AgZn5 (Cmmm), (001) plane strained biaxially by -1.2% | r2SCAN | lattice parameter a: 3.823 Å | unit-cell edge length b: 11.69 Å | c lattice constant: 3.885 Å | density: 8.319 g/cc | ⟨dNN⟩: 2.686 Å | shortest Zn–X distance (X in the first shell): 2.658 Å
Hf2IrSi2 (C2/m), at 2 GPa | r2SCAN | lattice parameter a: 9.989 Å | unit-cell edge length b: 3.951 Å | c lattice constant: 9.354 Å | density: 12.39 g/cc | ⟨dNN⟩: 2.507 Å | shortest Hf–X distance (X in the first shell): 2.672 Å